{"formula": "PbMn2O6(11-20)", "sg": "P-31m", "case": "7.4-Å-thick slab", "xc": "HSE12s", "remark": "not the ground state", "largest on-site spin moment [Bohr magnetons]": 2.844}
{"formula": "BaAuSbTe3", "sg": "P21/m", "xc": "PET-MAD-S 1.6+D3(BJ) (machine-learned potential)", "cell volume per atom [A^3/atom]": 33.0}